At the r²SCAN level, Ta transport along the Σ9 (221) symmetric [11̄0]-tilt grain boundary in face-centered cubic Cu (remark: this method missed its lab check; may depend on the cell's width) shows a migration barrier of the Ta interstitial or interstitialcy (along [1-10]) of 0.72 eV and a migration barrier of the Ta interstitial or interstitialcy (along [11-4]) of 1.08 eV.